DFT results

| compound | symmetry | system | method | result |
|---|---|---|---|---|
| rhombohedral HfGe3Si2N8 | R3m, No. 160 | point defect V_{Si}^0 (6-fold site), 28-atom cell | DFT-r2SCAN | total spin magnetic moment of the cell 4 μ_B; largest atomic spin magnetic moment 0.526 μ_B |
| monoclinic dibarium trisilicate(001) surface | P2_1/c, No. 14 | 13.9 Å film | DFT-HSE06 | VBM depth below vacuum 4.39 eV |